DFT results

According to r2SCAN+rVV10, an N(Si)2(Al) dangling-bond defect near the interfaces of Si<sub>3</sub>N<sub>4</sub> with the polar faces of Al<sub>0.25</sub>Ga<sub>0.75</sub>N (1.2 Å into the amorphous Si3N4 from interface 1, the metal face, (0001), of Al0.25Ga0.75N against Si3N4, total charge 0, reaction: N-H + H′2 → N-H′ + HH′) (remark: one path at one site in one model; an end point may not be fully relaxed; more than one step, with one saddle converged; the path dips below its end; not checked against measurements) has a barrier height for the reverse reaction of 1.21 eV.
According to HSE06-D3(BJ)//r2SCAN+rVV10, the etch step (*Si)Si(OH)3 + H2O(g) + H2O(g) → *SiH + H2O(g) + Si(OH)4(g) (H2O breaking the last Si-Si back bond, with a second H2O as the proton's relay; once the site has reacted with 2 H2O) on (100)-oriented Si<sub>0.5</sub>Ge<sub>0.5</sub> with a 2×1 surface whose dimer atoms each carry one H (Si–O = 1.63/1.64/1.65 Å and Si–Si = 2.36 Å at the reacting Si before scission of its 2.36 Å bond, 1.22 nm² supercell) (remark: r2SCAN+rVV10 missed its lab check on barriers; may include the relief of strain in an etched pit; one random arrangement of the alloy) has a reverse activation barrier with respect to the adsorbed final state of 1.82 eV.
At the r2SCAN level, an O vacancy in the near-interface region of amorphous Al<sub>2</sub>O<sub>3</sub> on (001)-oriented bixbyite In<sub>2</sub>O<sub>3</sub> (4.7 Å into the bixbyite In2O3 from interface 1, total charge 0, reaction: the O vacancy + H2 → 2 H on its cations) (remark: one path at one site in one model; an end point may not be fully relaxed; not checked against measurements) shows a barrier height for the reverse reaction of 1.34 eV.
At the HSE06 level, DB_Si (Ge2Si back-bond configuration) near the Si<sub>0.75</sub>Ge<sub>0.25</sub>(001)/SiO<sub>2</sub>/HfO<sub>2</sub> interface (Si<sub>0.75</sub>Ge<sub>0.25</sub> at the in-plane lattice constant of Si) (0.6 Å into the Si0.75Ge0.25 from interface 4, the lower (001) face of Si0.75Ge0.25 against SiO2, total charge +1, reaction: Si-H → bare Si + H in a nearby bond) (remark: one path at one site in one model; this method missed its lab check) shows a barrier height for the reverse reaction of 0.74 eV.
At the r2SCAN+rVV10 level, the etch step (*NH)2(*O)Si(OH) + HCl(g) → (*NH)(*O)SiCl(OH) + *NH2 (HCl breaking the Si-N back bond) on amorphous Si2N2O with 1.7 NH2, 3.4 OH and 3.4 NH per nm² (at the Si that starts bonded to O at 1.62, O at 1.66, N at 1.70 and N at 1.73 Å, whose 1.73 Å bond breaks, 1.18 nm² cell) (remark: this method missed its lab check on barriers; a higher saddle may lie on the way; its edge-sharing tetrahedra may be unusually reactive; one patch of a glass that a learned potential made; one site of one small amorphous model; the saddle covers only a later part of the step; the saddle covers only part of the step; the surface is metastable, as it has a lower form) shows an energy barrier for the reverse reaction of 0.69 eV.
According to rev-vdW-DF2//r2SCAN+rVV10, the reaction Si2H6(g) → Si2H5* + H* (dissociative adsorption; Si2H5 goes to the Ga atom and H to the Si atom) at the two atoms of one dimer (bare Si and bare Ga) on clean Si(001)-2×1 (2.36 nm² cell) (remark: r2SCAN+rVV10 missed its lab check on barriers; one fragment hasn't reached its own site; other bonds change too) has an activation energy for the back reaction of 0.61 eV.
At the HISS level, a Si dangling bond (backed by two N and one O) near the interface of Si2N2O on Si(001) (3.4 Å into the amorphous Si2N2O from interface 2, total charge 0, reaction: Si-F + H2O → Si-OH + HF) (remark: one path at one site in one model; the end differs between HSE06 and r2SCAN; not checked against measurements) shows a barrier height for the reverse reaction of 1.41 eV and a ΔE = E<sub>final</sub> − E<sub>initial</sub> of 0.22 eV.
At the RPBE//r2SCAN+rVV10 level, the reaction PH2* → PH* + H* (decomposition of an adsorbed fragment; the group's H moves to a surface Si atom that is two bonds from its site, and its P atom bonds to a surface Si atom that is two bonds from its site) at the two atoms of one dimer (Si-PH2 and Si-H) on otherwise clean Si(001)-(2×1) surface (periodic surface cell, 2.36 nm²) (remark: r2SCAN+rVV10 missed its lab check on barriers; a bare dimer is flat rather than buckled in some state; a spin crossing wasn't calculated; its electronic state is in doubt) shows an activation energy for the back reaction of 1.32 eV.
According to rev-vdW-DF2//r2SCAN+rVV10, the reaction O-H* + Mo(NtBu)2(NMe2)2 → O-Mo(NtBu)2(NMe2)* + HNMe2 (first ligand exchange) on hydroxylated α-Al2O3(0001), with 15.3 bridging OH per nm² (1.37 nm² cell) (remark: r2SCAN+rVV10 missed its lab check on barriers; other bonds change too) has an E<sub>b</sub>,rev referenced to the adsorbed products of 0.40 eV.
At the RPBE level, an N dangling bond bonded to three Ga in the Al<sub>2</sub>O<sub>3</sub>/GaN(0001) interfacial region (1.1 Å into the GaN from interface 2, the N face, (000-1), of GaN against Al2O3, total charge 0, reaction: N• + H2 → N-H + H) (remark: one path at one site in one model; the released atom ends up bonded, not free; a doubtful saddle; no saddle lies above both ends; not checked against measurements) shows a barrier height for the reverse reaction of 0.79 eV.
At the RPBE//r2SCAN+rVV10 level, the reaction P (second layer) + Si (top layer) → P (top layer) + Si (second layer) (direct exchange between the top two layers; the two bonded atoms swap places directly, with no adatom or vacancy to help) on 2×1-reconstructed clean Si(001) (periodic surface cell, 2.36 nm²) (remark: not checked against measurements; a bare dimer is flat rather than buckled in some state; a structure isn't fully relaxed; its electronic state is in doubt) shows an activation energy for the back reaction of 1.69 eV.
According to ωB97M-V//r2SCAN+rVV10, the etch step *HfBr2 + HBr(g) → *HfBr2-Br + H (on 1 O) (HBr splitting its H-Br bond; once the site has reacted with 2 HBr) on bare a-HfO<sub>2</sub> (1.19 nm^2 surface supercell) (remark: not checked against measurements; a barrierless path may exist; a higher saddle may lie on the way; one patch of a glass that a learned potential made; other bonds change too; the product isn't quite the equation's) has an energy barrier for the back reaction of 1.57 eV.
At the r2SCAN+rVV10 level, missing O atom near the interface of amorphous SiO<sub>2</sub> with amorphous InGaZnO<sub>4</sub> (2.2 Å into the amorphous InGaZnO4 from interface 2, total charge 0, reaction: the O vacancy + H2 → 2 H on its cations) (remark: one path at one site in one model; an end point may not be fully relaxed; the products have a lower arrangement; not checked against measurements) shows a barrier height for the reverse reaction of 1.17 eV and a ΔE = E<sub>final</sub> − E<sub>initial</sub> of -0.29 eV.
According to HSE06-D3(BJ)//r2SCAN+rVV10, the etch step *Al + *OH + HF(g) + NH3(g) → *Al-F + H2O(g) + NH3(g) (HF turning OH into H2O, with NH3 as the proton's relay) on AlN(0001) with OH and H<sub>2</sub>O coadsorbed on first-layer Al at fractional coverages of 0.75 and 0.25, respectively (supercell cross-section 1.00 nm²) (remark: not checked against measurements; a barrierless path may exist; a higher saddle may lie on the way; other bonds change too; the polar slab has an unscreened field; the saddle covers only a later part of the step; the saddle covers only part of the step; the surface is metastable, as it has a lower form) has a reverse activation barrier with respect to the adsorbed final state of 0.64 eV.
At the r2SCAN+rVV10 level, the reaction O-Sn(NMe2)3* → O-Sn(NMe2)(NMeCH2)* + HNMe2 (hydrogen transfer between ligands; following O-H* + Sn(NMe2)4 → O-Sn(NMe2)3* + HNMe2; the grafted Sn is bonded to one O of the surface) on SiO<sub>2</sub>(101) surface (α-cristobalite) bearing 4.9 OH/nm² as single silanols (periodic surface cell, 1.63 nm²) (remark: not checked against measurements; a lower path may exist; other bonds change too) shows an E<sub>b</sub>,rev referenced to the adsorbed products of 2.30 eV.
At the HSE06-D3(BJ)//r2SCAN+rVV10 level, the ligand transfer F* + Al(C2H5)3 → C2H5* + AlF(C2H5)2, which hands C2H5 to a top Zn atom (originally bonded to 4 F and 1 O) on fluorinated wurtzite ZnO(10-10) with 11.9 F/nm² (1.34 nm^2 surface supercell) (remark: r2SCAN+rVV10 missed its lab check on barriers; a higher saddle may lie on the way; a lower path may exist; its electronic state is in doubt; the surface is metastable, as it has a lower form) shows a reverse barrier height referenced to the adsorbed products of 1.04 eV and an overall activation energy with desorption included, taken as the largest climb from any state to a later one of 1.71 eV.
According to RPBE//r2SCAN+rVV10, the etch step *Mg + *OH + HCl(g) → *Mg-Cl + H2O(g) (HCl turning OH into H2O; once the site has reacted with 1 HCl) on MgO(100) (clean surface) (supercell cross-section 1.41 nm²) (remark: not checked against measurements; the product is barely a minimum) has a reverse activation barrier with respect to the adsorbed final state of 0.02 eV.
According to HISS, missing O atom near the interface of amorphous Al<sub>2</sub>O<sub>3</sub> with amorphous InGa<sub>3</sub>Zn<sub>2</sub>O<sub>8</sub> (5.1 Å into the amorphous Al2O3 from interface 2, total charge +2, reaction: H in the O vacancy + H on a nearby anion → the vacancy + H2) (remark: one path at one site in one model; the H2 is bound to the site; not checked against measurements) has a barrier height for the reverse reaction of 0.12 eV.
According to RPBE, a Si3≡C• dangling bond near the Al<sub>2</sub>O<sub>3</sub>/4H-SiC(0001) interface (1.0 Å into the 4H-SiC from interface 2, the C face, (000-1), of 4H-SiC against Al2O3, total charge 0, reaction: among the atoms of C• + H2, a step that breaks C-H and Al-H and forms C-H, Al-H and Al-H) (remark: one path at one site in one model; a more direct path may be much lower; an end point may not be fully relaxed; more than one step, with one saddle converged; the same calculation in HSE06 missed its lab check) has a barrier height for the reverse reaction of 0.96 eV.
At the HSE06 level, a Si-centred dangling bond with O₂Si back-bonds near the interface of SiO<sub>2</sub> grown on Si(110) (1.4 Å into the amorphous SiO2 from interface 1, total charge +1, reaction: Si-H → bare Si + H in a nearby bond) (remark: one path at one site in one model; this method missed its lab check) shows a barrier height for the reverse reaction of 0.54 eV.
According to r2SCAN, an O vacancy near the interface of La-doped HfO2/SiO2 on Si(001) (1.8 Å into the amorphous HfO2 from interface 2, the first interface of SiO2 with HfO2, total charge +1, reaction: H in the O vacancy → the vacancy + H on a nearby anion) (remark: one path at one site in one model; the products have a lower arrangement; not checked against measurements) has a barrier height for the reverse reaction of 0.69 eV and a ΔE = E<sub>final</sub> − E<sub>initial</sub> of 2.45 eV.
According to HISS, missing O atom near the interface of amorphous La<sub>2</sub>O<sub>3</sub> with amorphous SiO<sub>2</sub> (0.5 Å into the amorphous La2O3 from interface 1, total charge +2, reaction: H in the O vacancy + H on a nearby anion → the vacancy + H2) (remark: one path at one site in one model; the end is hardly a minimum; more than one step, with one saddle converged; not checked against measurements) has a barrier height for the reverse reaction of 0.02 eV.
According to r2SCAN, missing O atom near the interface of amorphous Al<sub>2</sub>O<sub>3</sub> with amorphous InGaZn<sub>4</sub>O<sub>7</sub> (2.6 Å into the amorphous InGaZn4O7 from interface 2, total charge 0, reaction: the O vacancy + H2 → 2 H on its cations) (remark: one path at one site in one model; not checked against measurements) has a barrier height for the reverse reaction of 1.20 eV.
At the r2SCAN level, a near-interface As dangling-bond trap with Al, Ga and In back bonds (one of each) for Al2O3 on As-terminated In0.5Ga0.5As(001) (1.0 Å into the In0.5Ga0.5As from interface 2, the lower As-terminated (001) face of In0.5Ga0.5As against Al2O3, total charge 0, reaction: As-H → bare As + H in a nearby bond) (remark: one path at one site in one model; the bonds that change differ from those named; the products have a lower arrangement; not checked against measurements) shows a barrier height for the reverse reaction of 0.72 eV and a ΔE = E<sub>final</sub> − E<sub>initial</sub> of 0.63 eV.
At the r2SCAN+rVV10 level, the etch step *PtF + *F → PtF2(g) (the Pt is an adatom, and takes F from the terrace) on Pt(111) at a terrace loading of 0.9 F/nm² (1.07 nm^2 surface supercell) (remark: not checked against measurements; its electronic state is in doubt; the product is barely a minimum) shows a reverse barrier height referenced to the adsorbed products of 0.01 eV.
At the HISS level, normal O site near the interface of an amorphous HfO<sub>2</sub> film on amorphous InGa<sub>3</sub>Zn<sub>2</sub>O<sub>8</sub> (2.0 Å into the amorphous HfO2 from interface 1, total charge +1, reaction: O-H → H on another O, sought towards the channel's middle) (remark: one path at one site in one model; the products have a lower arrangement; not checked against measurements) shows a barrier height for the reverse reaction of 0.95 eV.
According to RPBE//r2SCAN+rVV10, the etch step *RuBr + *Br → RuBr2(g) (the Ru is an adatom, and takes Br from the terrace) on Ru(0001) at a terrace loading of 1.0 Br/nm² (1.01 nm^2 surface supercell) (remark: not checked against measurements; a higher saddle may lie on the way) has a reverse barrier height referenced to the adsorbed products of 0.29 eV.
According to HSE06+D3(BJ), a regular Al-Sn bond near the interface of amorphous Al2O3 on SnO(001) (0.7 Å into the SnO from interface 1, total charge 0, reaction: Al-Sn + H2 → Al-H + H-Sn) (remark: one path at one site in one model; not checked against measurements) has a barrier height for the reverse reaction of 0.32 eV.
At the HSE06-D3(BJ)//r2SCAN+rVV10 level, the reaction BH3(g) → BH2* + H* (dissociative adsorption) at the two atoms of one dimer (bare Ge and bare Ge) on 2×1-reconstructed clean Ge(001) (periodic surface cell, 2.56 nm²) (remark: r2SCAN+rVV10 missed its lab check on barriers; other bonds change too) shows an activation energy for the back reaction of 0.18 eV.
At the HSE06 level, missing O atom near the interface of amorphous HfO<sub>2</sub> with amorphous In<sub>2</sub>O<sub>3</sub> (2.0 Å into the amorphous HfO2 from interface 1, total charge 0, reaction: the O vacancy + H2 → 2 H on its cations) (remark: one path at one site in one model; the H2 is bound to the site; more than one step, with one saddle converged; not checked against measurements) shows a barrier height for the reverse reaction of 1.26 eV.
At the HSE06 level, an O vacancy near the interface of amorphous HfO2 on amorphous InGaZn4O7 (1.8 Å into the amorphous InGaZn4O7 from interface 1, total charge +1, reaction: H in the O vacancy → the vacancy + H on a nearby anion) (remark: one path at one site in one model; more than one step, with one saddle converged; the products have a lower arrangement; not checked against measurements) shows a barrier height for the reverse reaction of 0.97 eV.
According to r2SCAN, missing O atom near the interface of amorphous Al<sub>2</sub>O<sub>3</sub> with amorphous In<sub>3</sub>GaZn<sub>2</sub>O<sub>8</sub> (0.6 Å into the amorphous In3GaZn2O8 from interface 2, total charge 0, reaction: the O vacancy + H2 → 2 H on its cations) (remark: one path at one site in one model; more than one step, with one saddle converged; the products have a lower arrangement; a lower spin state wasn't relaxed; not checked against measurements) has a barrier height for the reverse reaction of 0.91 eV.